First-principles data

| Formula | System | Theory | Remark | Stable charge across the gap of Si [e] |
|---|---|---|---|---|
| an O vacancy near the interface of SiO2 on Si(001) (model 3) | 0.3 Å into the Si from interface 1, at a site bonded to 2 Si | HISS | one site in one model; shallow levels aren't counted | 0.00 |